Computed values

Calculations on the reaction H2O* + O* → 2 OH* on Ni-terminated δ-Ni2Si(100) (axes b < a < c) precovered with 15.3 Si per nm² (supercell area of 1.05 nm²) with rev-vdW-DF2 (remark: not checked against measurements) yield a reaction energy (each species adsorbed separately) of -0.30 eV.

Calculations on SiH3N(CH3)2 adsorbed on Cl-precovered (8.7 nm⁻²) Si-terminated NiSi2(111) (supercell area of 1.15 nm²) with rev-vdW-DF2 (remark: this method missed its lab check on clean surfaces; the surface itself rearranges; it binds differently on the clean surface) yield a change in adsorption energy from the clean surface (positive if weaker) of 0.54 eV.

With HSE06, we obtain for Si on C's site next to interstitial F in 4H-SiC (P63mc) (4H polytype, charge 0, spin 1/2, on the hexagonal site of C, about Cs symmetry, nucleus: Si with 4 C at 1.88 to 1.89 Å, 4.84 Å from the atom with the most spin) (remark: this charge is never the stable one) a net spin on the atom (in its Voronoi cell) of 0.017 electrons, a net s spin on the atom (in its PAW sphere) of 0.002 electrons, a net p spin on the atom (in its PAW sphere) of 0.007 electrons and a net d spin on the atom (in its PAW sphere) of 0.004 electrons.

With PBEsol on HSE06 geometries, we obtain for P at the Si position (P(Si)) in zircon (ZrSiO4) (charge -2, spin 1/2, about C1 symmetry, nucleus: P with 3 O at 1.65 to 1.83 Å and 1 Si at 2.45 Å, part of the defect and with the most spin) (remark: this charge is never the stable one) a net spin on the atom (in its Voronoi cell) of 0.420 electrons.

With r2SCAN, we obtain for Cu_i point defect near the interface of a-HfO2 on a-In3GaZn2O8 (within the a-In3GaZn2O8 film, 0.5 Å away from interface no. 2, (4 O, 1 Zn)-coordinated at net charge +3, (2 O, 1 Zn)-coordinated at net charge +1) (remark: one site in one model; shallow levels aren't counted; includes a wider rearrangement of the stack) a stable charge with the Fermi level at the VBM of amorphous In3GaZn2O8 of 3 e and a stable charge with the Fermi level at the CBM of amorphous In3GaZn2O8 of 2 e.

Calculations on a surface Hf atom (bonded to 4 O and 2 F, and to Cl of the adsorbate; 1.1 Å below the adsorbate-free surface's top heavy atom) beside intact adsorbed TiCl4 on monoclinic HfO2 with a fluorinated (001) face carrying bridging fluorine at an areal density of 7.6 nm⁻² (adsorbed at an areal density of 0.95/nm²) with HSE06 ΔSCF on r²SCAN+rVV10 geometries (remark: its lab check passed, but had no case like this; one of several forms of this termination; the surface is metastable, as it has a lower form; its calibration, in a metal, may not carry over; less sure for a transition metal in a compound) yield a core-level Hf 4f7/2 binding energy (from the vacuum level of the adsorbate-free surface, calibrated to one measured line) of 23.12 eV.

With optB88-vdW//rev-vdW-DF2, we obtain for N2H4* → NH2NH* + H*, Ir(111), 2.5 Me-amd nm⁻² precoverage (1.61 nm² cell, Me-amd: N,N'-dimethylacetamidinate) (remark: the same calculation in rev-vdW-DF2 missed its lab check on clean surfaces' barriers; any barrier to entering the layer is left out) an energy of the transition state relative to the gas-phase reactant of -0.50 eV.

Calculations on an oxygen–zirconium divacancy (V(O)–V(Zr)) in ordered Hf0.5Zr0.5O2 (Pc, #7) (O site, 1 Hf + 2 Zr neighbours at a mean 2.11 Å, net moment 0 μB at charge -2 and 1 μB at charge -3) with r2SCAN (remark: the host also self-traps holes; from an extrapolated curve; such barriers missed their lab check, and real ones can be far lower) yield a Marcus capture barrier (hole capture at charge -3) of 2.37 eV.